Calculated properties

In2GaAlAs2P2 (Pmm2), +1.5% shear strain between [100] and [010] / PBE+D3(BJ) / calculated bandgap energy: 1.05 eV